DFT results

formula & space group & functional & result & measured \\
\hline
Li2CaCeF8 & No. 82 & r2SCAN+rVV10 & mass density 3.96 g/cm³; formation energy with respect to competing phases -17 meV/atom; cohesive energy (E_coh) 5.24 eV/atom & - \\
AgCuHgSnTe4 & No. 82 & r2SCAN & mass density 6.49 g/cm³; formation energy with respect to competing phases -2 meV/atom; cohesive energy (E_coh) 2.63 eV/atom & - \\
Pb2OF2 & No. 137 & r2SCAN & mass density 8.08 g/cm³; formation energy with respect to competing phases -12 meV/atom; cohesive energy (E_coh) 4.09 eV/atom & density 8.16 g/cm³ (single crystal, measured density) \\
tin telluride (SnTe) & No. 62 & rev-vdW-DF2 & mass density 6.37 g/cm³; formation energy with respect to competing phases 28 meV/atom & SnTe (Fm-3m): density 6.445 g/cm³ (single crystal, 300 K) \\
HfMoP & No. 189 & r2SCAN+rVV10 & mass density 10.91 g/cm³; formation energy with respect to competing phases -89 meV/atom; cohesive energy (E_coh) 6.47 eV/atom; total density of states (TDOS) at E_F 0.33 per eV per atom & - \\
Pd2SbTe & P-6m2 & r2SCAN+rVV10 & mass density 9.12 g/cm³; formation energy with respect to competing phases 11 meV/atom; cohesive energy (E_coh) 3.93 eV/atom; total density of states (TDOS) at E_F 0.48 per eV per atom & - \\
SrPtIn & No. 62 & r2SCAN & mass density 8.98 g/cm³; formation energy with respect to competing phases -17 meV/atom; cohesive energy (E_coh) 4.17 eV/atom; total density of states (TDOS) at E_F 0.48 per eV per atom & - \\
half-Heusler MgPdSb & No. 216 & PBEsol & mass density 6.81 g/cm³; formation energy with respect to competing phases -47 meV/atom; total density of states (TDOS) at E_F 0.41 per eV per atom & - \\
TiNb2C2 & No. 15 & r2SCAN & mass density 6.64 g/cm³; formation energy with respect to competing phases 52 meV/atom; cohesive energy (E_coh) 7.24 eV/atom; total density of states (TDOS) at E_F 0.66 per eV per atom & - \\
HfSnO4 & No. 13 & r2SCAN+U & mass density 8.27 g/cm³; formation energy with respect to competing phases 29 meV/atom & - \\
Sc2Zr2Co2In5 & Pbam & r2SCAN & mass density 7.22 g/cm³; formation energy with respect to competing phases 58 meV/atom; cohesive energy (E_coh) 4.09 eV/atom; total density of states (TDOS) at E_F 0.54 per eV per atom & - \\
Ag3SbO4 & No. 91 & r2SCAN & mass density 7.58 g/cm³; formation energy with respect to competing phases 6 meV/atom; cohesive energy (E_coh) 3.59 eV/atom & - \\
Tb3Mn2Co7 & No. 166 & r2SCAN & mass density 9.15 g/cm³; formation energy with respect to competing phases 34 meV/atom; total density of states (TDOS) at E_F 0.58 per eV per atom & - \\
ZrPd & No. 63 & revTPSS & mass density 8.84 g/cm³; total density of states (TDOS) at E_F 0.72 per eV per atom & - \\
C15 HfV2 & No. 227 & PBEsol & mass density 9.91 g/cm³; formation energy with respect to competing phases 35 meV/atom; total density of states (TDOS) at E_F 2.18 per eV per atom & density 9.3 g/cm³ (Laves C15) \\
CaCu2O2 & No. 62 & r2SCAN & mass density 4.85 g/cm³; formation energy with respect to competing phases 52 meV/atom; cohesive energy (E_coh) 4.67 eV/atom & - \\